Computed values

According to HSE06 ΔSCF on r²SCAN+rVV10 geometries, an O atom (in C3H7AlO; bonded to C and Al, and to Hf of the surface) of the adsorbed product of the step O-H* + O-AlMe(OiPr)* → (O)2Al(OiPr)* + CH4 (earlier: AlMe2(OiPr) monomer binds at O-H and loses Me as CH4) on hydroxylated m-HfO$_2$(-111) slab with 2.3 singly coordinated and 2.3 bridge-bonded OH groups per nm² of surface (coverage 0.76 × 10¹⁴ cm⁻²) (remark: its lab check passed, but had no case like this; the product may have lower forms) has a core-level O 1s binding energy (from the vacuum level of the adsorbate-free surface, calibrated to one measured line) of 536.66 eV and a core-level O 1s binding-energy shift (relative to the substrate's own line) of 1.47 eV.
At the r²SCAN+rVV10 level, the band of the bend of OH bonded to Al (the lower in wavenumber of 2 such; one mode per cell) at the reacting site after the step O-H* + HfCl4 → O-HfCl3* + HCl on α-Al$_2$O$_3$(1-102) (hydroxylated, terminal OH: 4.1 nm⁻², bridging OH: 4.1 nm⁻²) (A$_{cell}$ = 1.2 nm²) (remark: not checked against measurements; the product may have lower forms) shows an infrared intensity (per cell, field normal to the surface) of 2.1 km/mol.
According to DFT-r2SCAN, a pair made of sulfur replacing arsenic and gallium on the arsenic site (S$_\text{As}$–Ga$_\text{As}$) in zinc-blende GaAs (charge -1, atom: Ga with 4 Ga at 2.35 to 2.37 Å, part of the defect) has a Bader charge of Ga (ground state) of -0.04 e and a change in the Bader charge of Ga (from the perfect crystal) of -0.71 e.
According to DFT-r2SCAN, a pair made of hafnium replacing yttrium and aluminum replacing yttrium (Hf$_\text{Y}$–Al$_\text{Y}$) in bixbyite Y$_2$O$_3$ (charge -1, C1 symmetry, local vibrational mode: the 2nd highest of 2 found about its light atoms, mainly a stretch of O-Al) (remark: its lab check passed, but had no case like this) has an isotope shift of the harmonic wavenumber (¹⁸O in place of ¹⁶O at an O 1.78 Å from the defect's Al) of -22.8 cm-1.
At the r²SCAN with semicore states level, an O atom (bonded to 4 In at 2.12 to 2.40 Å) in a-InZnO (In:Zn = 5:1) (undefected host, quenched structure no. 7) (remark: such values missed their lab check; a learned potential made the glass) shows a quadrupole coupling C_Q of ¹⁷O of 2.63 MHz.
At the DFT-r2SCAN level, a pair made of boron on a lattice site and arsenic on a lattice site (B$_\text{Ge}$–As$_\text{Ge}$) in diamond-cubic Ge (space group Fd-3m) (at the measured lattice, charge 0, C3v symmetry, local vibrational mode: the highest of 2, 2-fold degenerate) shows a share of the mode's kinetic energy (on the defect's B) of 0.93, a share of the mode's kinetic energy (on a Ge 2.16 Å from the defect's B, the highest in share of 3 such) of 0.02, a share of the mode's kinetic energy (on a Ge 2.16 Å from the defect's B, the 2nd highest in share of 3 such) of 0.02 and a share of the mode's kinetic energy (on a Ge 2.16 Å from the defect's B, the 3rd highest in share of 3 such) of 0.02.
At the harmonic transition-state theory on r²SCAN+rVV10//rev-vdW-DF2 level, the reaction Ir(EtCp)* → Ir* + (EtCp)* on Ir(100) (remark: the same calculation in rev-vdW-DF2 missed its lab check on barriers; DFT didn't follow the whole path) shows a log10 of the forward rate constant in s⁻¹ (200 °C) of -4.1, a log10 of the forward rate constant in s⁻¹ (300 °C) of -1.2, a log10 of the forward rate constant in s⁻¹ (400 °C) of 1.0 and a log10 of the backward rate constant in s⁻¹ (300 °C, per site at unit coverages) of -1.2.
At the DFT-r2SCAN level, tungsten replacing gallium (W$_\text{Ga}$) in Ga$_7$AlAs$_8$ (space group F-43m) (ordered alloy, Wyckoff position 4a, coordinated by 4 As at an average distance of 2.46 Å) (remark: the spin is unsure) shows a unpaired electrons (charge +1) of 2, a unpaired electrons (charge -1) of 0.0 and a local moment on the W atom (charge +1, in its PAW sphere) of 1.56 μB.
At the DFT-HSE06 level, C on O's site next to N on O's site in monoclinic ZrO2 (space group P21/c) (charge +2, spin 1/2, on the O site with 3 Zr at a mean 2.09 Å and the O site with 3 Zr at a mean 2.09 Å, about C1 symmetry, nucleus: O with 3 Zr at 2.08 to 2.18 Å, 2.64 Å from the atom with the most spin) shows a principal ¹⁷O hyperfine value (smallest in size) of 0.83 MHz, a principal ¹⁷O hyperfine value (middle in size) of 1.26 MHz, a principal ¹⁷O hyperfine value (largest in size) of -5.95 MHz and a core-polarization part of the isotropic ¹⁷O hyperfine coupling of 1.71 MHz.
According to r²SCAN+rVV10, a zero-bias junction of w-Ga$_{0.67}$Sc$_{0.33}$N(0001) with C-terminated TiC(111) on both sides (8 cation planes thick, ordered alloy with zigzag chains of the rarer cation, rock-salt TiC strained to fit the film, single domain, at the interface that the polarization points toward) (remark: not checked against measurements; the electrode is strained by up to 6.3%; an electrode reconstructed; an interface reacted) has an areal density of contacts from the film's Ga to the electrode's C of 7.0 per nm², a shortest length of contacts from the film's Ga to the electrode's C of 2.02 Å, a mean length of contacts from the film's Ga to the electrode's C of 2.04 Å, an areal density of contacts from the film's Sc to the electrode's C of 7.0 per nm², a shortest length of contacts from the film's Sc to the electrode's C of 2.51 Å and a mean length of contacts from the film's Sc to the electrode's C of 2.52 Å.
According to DD-RSH-CAM, molybdenum replacing magnesium (Mo$_\text{Mg}$) in MgZn$_3$Se$_4$ (space group P-43m) (ordered alloy) (remark: less sure for a partly filled d or f shell) has a transition level above valence band (+2/+1) of 1.19 eV, a transition level below conduction band (+2/+1) of 2.18 eV, a transition level above valence band (+1/0) of 1.90 eV, a transition level below conduction band (+1/0) of 1.47 eV, a transition level above valence band (0/-1) of 2.95 eV and a transition level below conduction band (0/-1) of 0.42 eV.
According to DFT-HSE06, a C atom (bonded to 4 Si at 1.84 to 1.91 Å; bonded to the added Si; 2.3 Å into the 4H-SiC from the interface) at Si on C's site (charge +4; 2.4 Å into the 4H-SiC from the interface) in a stack of SiO2 on 4H-SiC(11-20) (remark: one small model of the interface; includes a wider rearrangement of the stack; atoms move off their sites) has an intrinsic-atomic-orbital (IAO) charge of C (ground state) of -1.05 e.
At the rev-vdW-DF2 level, CH$_3$CH(CH$_3$)N adsorbed on the Co/Si-terminated CoSi$_2$(110) surface shows a shortest bond from adsorbate N to surface Si of 1.75 Å, a C-C bond length within the adsorbate of 1.53 Å and a C-N bond length within the adsorbate of 1.47 Å.
At the DFT-PBEsol level, the band of the bend of OH bonded to Hf and Si (mixed with the Si-O stretch of OH bonded to Si; one mode per cell) at the reacting site after the step O-Hf(OMe)3* → O-HfH(OMe)2* + H2C=O (earlier: Hf(OMe)4 monomer binds at O-H and loses OMe as MeOH) on α-cristobalite SiO$_2$(101) surface with 4.9 single silanol groups per nm² (A$_{cell}$ = 1.6 nm²) (remark: such values missed their lab check in r2SCAN+rVV10; another conformer than in r2SCAN+rVV10; the product may have lower forms) shows a harmonic wavenumber of 941 cm-1.
At the LAK with a full core hole on r²SCAN geometries level, an O atom (neighbours Zn at 1.95 Å (which has 4 O), In at 2.10 Å (5 O), In at 2.17 Å (5 O), Zn at 2.21 Å (5 O)) in a-InGaZnO (In:Ga:Zn = 3:1:2) (sample 6, generated by quenching, no defect introduced, smeared by 1 eV, energy axis anchored to the peak position measured for ZnO) (remark: such values missed their lab check; a learned potential made the glass) shows an onset of the O K-edge absorption (where the cross-section reaches 0.25 Mb) of 531.69 eV, a centroid of the O K-edge absorption (over 528 to 548 eV) of 538.33 eV, a peak energy of the O K-edge absorption (1st of 3 peaks) of 535.0 eV, a peak energy of the O K-edge absorption (2nd of 3 peaks) of 538.4 eV and a peak energy of the O K-edge absorption (3rd of 3 peaks) of 546.4 eV.
According to DD-r²SCAN + one-dimensional multiphonon theory with HSE06 coupling, Al on Si's site next to a vacancy of N in β-Si3N4 (space group P63/m) (on the N site with 3 Si neighbours at a mean 1.73 Å, net spin 0 μB at charge 0 and 1 μB at charge -1) (remark: from an extrapolated curve; such values missed their lab check badly, and real capture can be far faster) has a direct multiphonon capture cross-section at 300 K (electron capture at charge 0) of 8.2e-21 cm².
According to HSE06 + one-dimensional multiphonon theory, O on N's site next to interstitial H in wurtzite GaN (space group P63mc) (net spin 1 μB at charge +1 and 0 μB at charge 0, in a metastable form at charge +1) (remark: one charge is never the lowest (negative U); the pair isn't bound at some charges; other routes probably dominate; such values missed their lab check badly, and real capture can be far faster) has a direct multiphonon capture cross-section at 300 K (electron capture at charge +1) of 9.7e-15 cm², a direct multiphonon capture cross-section at 150 K (electron capture at charge +1) of 7.3e-15 cm², a direct multiphonon capture cross-section at 450 K (electron capture at charge +1) of 1.4e-14 cm², a direct multiphonon capture coefficient at 300 K (electron capture at charge +1) of 2.5e-07 cm³/s and an activation energy of the capture cross-section near 300 K (electron capture at charge +1) of 0.02 eV.
At the rev-vdW-DF2 level, an ordered monolayer of the phosphonic acid C11H23O3P (R-PO(OH)2 → RPO3H* + ½ H2, R = undec-10-enyl) on bare Ta(110) substrate (1-molecule cell, 4.35 molecules/nm²) (remark: this kind of calculation missed its lab check; such changes were mostly too negative) shows a change in work function on coating of -2.22 eV.
At the r²SCAN with HSE06 band edges + a polaron self-interaction correction level, potassium replacing hafnium (K$_\text{Hf}$) in HfZrO$_4$ (space group P-1) (ordered alloy) (remark: a charge may not be stable; such peaks were too low in GaN) shows an emission peak if radiative (electron capture at charge -2) of 2.25 eV.
At the HISS level, interstitial Si in diamond cubic Si (space group Fd-3m) (net spin 0 μB at charge +2 and 1 μB at charge +1) (remark: one charge is never the lowest (negative U); such values missed their lab check) shows a vertical photoionization energy (electron release from charge +1) of 1.01 eV and a vertical emission energy if radiative (hole capture at charge +1) of 0.41 eV.
At the PBE0-D3(BJ)//ωB97X-D3(BJ) level, the gas-phase ligand exchange SnCl2 + BBr3 → SnBrCl + BBr2Cl (remark: not checked against measurements) shows a transition-state enthalpy at 298 K (relative to the separated reactants, singlet path, step 1 of 2) of -17.5 kJ/mol.
According to DFT-r2SCAN, a Ga atom (neighbours O at 1.84, 1.85 and 1.87 Å; H at 1.65 Å; nearest metal Ga at 2.98 Å; 1.65 Å from the defect) at an O vacancy holding two H (charge 0; as two H on metals; the missing O was bonded to 3 Ga; nearest metals Ga at 1.6 Å, Ga at 2.1 Å, Ga at 2.4 Å, In at 3.3 Å and Ga at 3.4 Å) in a-InGaO (In:Ga = 1:1) (remark: not checked against measurements; a learned potential made the glass; includes a lasting rearrangement of the glass; with the core hole its sign may differ) has an initial-state Ga 1s binding-energy shift (relative to its element's mean in the defect-free film) of 0.42 eV and an initial-state Ga 1s binding-energy shift (relative to the same atom without the defect) of 0.34 eV.
According to transition-state theory on r²SCAN+rVV10, a hafnium adatom on zinc (0001) (remark: this method missed its lab check on barriers) has a rate per path of hopping in the easiest direction (25 °C) of 0.019 s⁻¹, a rate per path of hopping in the easiest direction (100 °C) of 15 s⁻¹, a rate per path of hopping in the easiest direction (250 °C) of 27000 s⁻¹ and a rate per path of hopping in the easiest direction (400 °C) of 1.8e+06 s⁻¹.
According to rev-vdW-DF2, CH3F adsorbed on Al-terminated D023-ZrAl3(110) (remark: this method missed its lab check on binding energies) has a harmonic free energy of adsorption at 10 Pa (200 °C) of 0.74 eV, a harmonic free energy of adsorption at 10 Pa (300 °C) of 0.94 eV and a harmonic free energy of adsorption at 10 Pa (400 °C) of 1.14 eV.
According to HSE06 on r²SCAN geometries, an O atom (bonded to 1 In, 1 Ga and 1 Zn; 2.64 Å from the defect) at interstitial H (charge -1; as a hydroxyl; nearest metals In at 2.5 Å, Zn at 2.6 Å, In at 2.7 Å, In at 2.7 Å and Zn at 2.8 Å) in amorphous In-Ga-Zn oxide (In:Ga:Zn = 1:2:1) (remark: such values missed their lab check; a learned potential made the glass; it may ionize in a larger cell; metals trap two of the electrons, and in HSE06 such forms are almost never as stable as charge +1; includes a lasting rearrangement of the glass) has a quadrupole coupling C_Q of ¹⁷O of 4.96 MHz.
At the DFT-r2SCAN level, Ge at the coincidence boundary between Ru (0001) and trigonal α-quartz SiO$_2$ (0001) terminated by O (substituting on the most open Ru site, one solute atom per 0.82 nm², matched at 13:4 surface cells, rotated by 13.9°, SiO$_2$ strained by -0.9% and -0.9%) (remark: not checked against measurements; an idealized interface, with no sites tried inside the SiO2) shows a segregation energy from a substitutional site in bulk Ru (negative if bound) of -1.12 eV.
At the r²SCAN+rVV10 with HSE06 band edges level, interstitial O in GaAlSb2 (space group P-4m2) (an ordered alloy) (remark: a lower state may be missing; spin-orbit coupling matters here, and is left out) shows a transition level above valence band (0/-2) of 0.74 eV and a transition level below conduction band (0/-2) of 0.35 eV.
At the optB88-vdW//rev-vdW-DF2 level, the reaction Rh(cod)(Cp)* → Rh(Cp)* + cod* on Rh(111) precovered with 7.6 CO per nm² (1.57 nm² cell, cod: 1,5-cyclooctadiene) (remark: the same calculation in rev-vdW-DF2 missed its lab check on clean surfaces' barriers; the barrier may be too high, as the path starts above the reactants' lowest state; any barrier to entering the layer is left out; DFT didn't follow the whole path) shows an energy of the transition state relative to the gas-phase reactant of -0.36 eV.
At the PBE0-D3(BJ)//ωB97X-D3(BJ) level, the gas-phase oxidative addition IrCp + HI → IrHCpI (remark: the same calculation in ωB97M-V missed its lab check on transition metals' reaction enthalpies; strong spin-orbit coupling is left out) shows a reaction enthalpy at 298 K of -380.4 kJ/mol.
At the r²SCAN on r²SCAN+rVV10 geometries level, the reaction C=C + HCl → C(Cl)-CH of one molecule with one C=C bond in amorphous carbon hydrogenated to 36 at.% H (model composition C$_{96}$H$_{54}$) (for one 1.36 Å C=C bond taken as typical, the attacked C having 3 C neighbours and the other double-bonded C having 3 C neighbours at 117°, 117° to the bond axis) (remark: not checked against measurements; the glass is a bond-switching model; the molecule is no longer intact at the start) shows an energy of the molecule beside the bond before it reacts (relative to the free gas and the empty glass) of 1.26 eV.
According to DFT-PBEsol, Ag diffusion along the coincidence interface of Cu(111) with O-terminated α-quartz SiO2(0001) (matched at 4:1 surface cells, rotated by 0°, SiO2 strained by 2.8% and 2.8%) (remark: the same calculation in r2SCAN missed its lab check; an idealized interface) has a segregation energy from its most stable site in bulk Cu (negative if bound) of -0.42 eV.
According to DFT-r2SCAN, an H atom (neighbours Ga at 1.69 Å (which has 4 O), In at 1.91 Å (5 O); nearest O at 2.41 and 2.56 Å) at interstitial H (charge -1; as H on metal; nearest metals Ga at 1.7 Å, In at 1.9 Å, Ga at 3.1 Å, Ga at 3.2 Å and In at 3.2 Å) in a-InGaO (In:Ga = 1:2) (remark: such values missed their lab check, which had only other elements; a learned potential made the glass; usually not the lowest form at this charge; includes a lasting rearrangement of the glass) has a quadrupole coupling C_Q of ²H of 0.078 MHz and a field-gradient asymmetry η of 0.14.